Computed values

Zr2LaKO6 (P4/mmm, no. 123)
functional: SevenNet-0+D3(BJ) (machine-learned potential)
bulk modulus B: 164 GPa

W2ZnCdO8 (P2, no. 3), uniaxial strain ∥ [100]: +2.4%, transverse dimensions constant
functional: DFT-PBEsol
calculated band gap E_g: 2.92 eV

ZrPtSe4, atomically thin sheet
functional: DFT-PBEsol
E_vac − E_CBM: 4.93 eV

litharge (PbO)
functional: HSE06@PBE
calculated band gap E_g: 1.98 eV
expt.: band gap = 1.9 eV (litharge (α, tetragonal))

Zn2Ag2Sr (I4/mmm, no. 139)
functional: PET-OMAD-S (machine-learned potential)
second-order elastic constant C44: 21.80 GPa
Poisson's ratio (Voigt–Reuss–Hill average): 0.381
aggregate compressional wave velocity V_P: 3.366 km/s
S-wave velocity of the polycrystalline material: 1.476 km/s
elastic-constant Debye temperature T_D: 180.4 K

In5Zn (R32, no. 155), under biaxial strain of -0.5% in the (0001) plane
functional: DFT-PBEsol
average volume per atom: 24.0 A^3/atom

Al2GaInO6 (Cm, no. 8), +1.5% axial strain in the [001] direction
functional: GLLB-SC
average electron effective mass: 0.36 m_0

Sn4CuAu3 (P-3m1, no. 164)
functional: DFT-PBEsol
cell parameter a: 4.282 angstrom
cell parameter along the c axis: 10.76 angstrom
theoretical density: 10.97 g cm⁻³
⟨d_NN⟩: 2.712 angstrom

AlH3 (R-3c), -1% uniaxial strain along [0001]
functional: DFT-PBEsol
remark: doubtful
harmonic mean of the directional hole effective masses: 1.564 m_0

InBAs2 (P-4m2, no. 115), under biaxial strain of +3% in the (001) plane
functional: DFT (LDA)
remark: without LO-TO splitting
highest Γ-point phonon frequency: 564 cm⁻¹

Ga2TeSe (P-6m2), at 2 GPa
functional: PBE+D3(BJ)
lowest zone-center optical phonon frequency (negative if imaginary): 28.30 cm⁻¹

InCuAu2 (P4/mmm, no. 123)
functional: PET-MAD-S 1.6 (machine-learned potential)
second-order elastic constant C11: 132.1 GPa
second-order elastic constant C12: 78.50 GPa
second-order elastic constant C13: 99.60 GPa
second-order elastic constant C33: 127.0 GPa
second-order elastic constant C44: 29.11 GPa

Pb3O4 (P4_2/mbc, no. 135), +1% axial strain in the [100] direction
functional: DFT-PBE
calculated minimum vertical band gap: 1.191 eV

Mg3Se2Te (P-3m1, no. 164)
functional: HSEsol
calculated minimum vertical band gap: 2.073 eV

HfAl2SrO6 (Imm2, no. 44)
functional: DFT (LDA)
average volume per atom: 9.9 A^3/atom

MoWS2Se2 (P-6m2, no. 187)
functional: r²SCAN+rVV10
harmonic mean of the directional hole effective masses: 0.785 m_0

rock-salt VN (Fm-3m, no. 225)
functional: DFT-r2SCAN
bulk modulus B: 336 GPa
expt.: VN (B1, Fm-3m): bulk modulus = 268 GPa (film on MgO substrate)

AgW (Cmmm, no. 65)
functional: DFT-PBEsol
enthalpy of formation: 0.64 eV/atom

Ru2GdGe2 (I4/mmm, no. 139)
functional: DFT-PBEsol
average volume per atom: 17.5 A^3/atom

KLaFeTaO6 (F-43m)
functional: DFT-PBE
magnetic moment: 0.49 μB/atom

Zr2BaSrO6 (P4/mmm, no. 123), +1.5% axial strain in the [100] direction
functional: DFT-r2SCAN
average volume per atom: 14.7 A^3/atom

TaGa3 (I4/mmm)
functional: DFT-PBEsol
remark: without LO-TO splitting
highest Γ-point phonon frequency: 228 cm⁻¹

cubic Laves phase Al2Lu, at the lattice parameters of ScAl2
functional: DFT (LDA)
near-Fermi-level density of states (DOS, window half-width ≈ 0.2 eV): 0.624 states/eV per atom

Co9MoTa2 (R3m, no. 160), under biaxial strain of -0.8% in the (0001) plane
functional: EAM (force field)
average volume per atom: 12.1 A^3/atom